DFT results

Within r2SCAN, BaSr5Ag (P21/m) is found to have an electron count per formula unit in the interstitial region of 0.53. Within r2SCAN, ScW5Mo6 intermetallic (Immm) is found to have an average volume per atom of 16.0 Å³ per atom.